DFT results

Ti3O3N2 (space group Cmcm) by r²SCAN+rVV10 -> mean atomic volume 11.3 Å3/atom
Ge1 In1 Te1 (space group R-3m), orbitals: Ge In Te by r²SCAN+rVV10 -> computed ΔE (lowest direct gap − fundamental gap, free-standing 1L) 0.04 eV, ionisation energy of a free-standing layer 5.355 eV, work function difference ΔΦ between the two faces of a free-standing layer 0.00 eV, computed bulk-to-monolayer band-gap widening 0.43 eV, net sheet magnetisation of a free-standing layer 0 μB per nm²
barium magnesium zinc oxide BaMg7Zn4O12 (space group P3m1) by r²SCANh -> magnetic moment per atom 0.00 Bohr magnetons per atom
Sr-Pd-Ga compound SrPdGa3 (space group Cmcm), face: (0 1 0) by r²SCAN, with faces that a learned potential relaxed and DFT didn't -> formation energy of a 5 nm nanoparticle from MLIP-relaxed slabs (no DFT relaxation) -0.484 eV atom⁻¹
GeSiO4 (space group P3121) by DFT-HSE06 -> computed minimum direct band gap 6.61 eV, computed band gap in the presence of spin-orbit coupling 6.51 eV
ZnP2 (space group C2/c) by r²SCAN+rVV10 -> heat of formation -0.29 eV atom⁻¹; vs lab value: ZnP2 (phase not stated): formation enthalpy -101.7 kJ/mol (298 K, relative to white phosphorus)
bismuth iron gallium oxide Bi2FeGaO6 (space group R3) by DFT-r2SCAN -> mean atomic volume 12.4 Å3/atom
C1 N1 Ti2 (space group R-3m), (10-14) facet by DFT-r2SCAN (remark: on (10−14), N next to Ti, H to C and Ti) -> dissociation barrier of adsorbed NH3 (r2SCAN) 1.01 eV, kinetic barrier to dissociative adsorption of NH3 gas with the r2SCAN meta-GGA 0.32 eV, TS energy for NH3 bond scission calculated with the r2SCAN meta-GGA 0.323 eV
magnesium mercury zinc selenide MgHgZn2Se4 (space group I-42m), nickel in an interstitial position by r²SCAN+rVV10, against HSE06's band edges -> donor CTL below the CB minimum 0.69 eV, deepest defect transition level, from the nearer of the VBM and CBM 0.69 eV
SrSCl (space group Cmce) by DFT-r2SCAN -> heat of formation -2.17 eV atom⁻¹
Ca-Ag-Ga compound CaAg6Ga2 (space group P4/mmm), (113) facet by DFT-r2SCAN -> specific surface energy 0.93 J m-2
La-Cu compound La3Cu2 (space group I4/mmm) by DFT-r2SCAN -> magnetic moment per atom 0.13 Bohr magnetons per atom
strontium platinum phosphide Sr3PtP4 (space group Immm) by DFT-PBEsol -> heat of formation -1.00 eV atom⁻¹
Ni3RhSi8 (space group Pm-3m), (110) surface, no spin by RPBE -> specific surface energy 1.03 J m-2
Cd2SnGeN4 (space group Pmn21), (010) surface by DFT-r2SCAN -> specific surface energy 1.07 J m-2
copper cadmium aluminum sulfide CuCdAlS3 (space group Cm) by DFT-HSE06 -> mean atomic volume 20.8 Å3/atom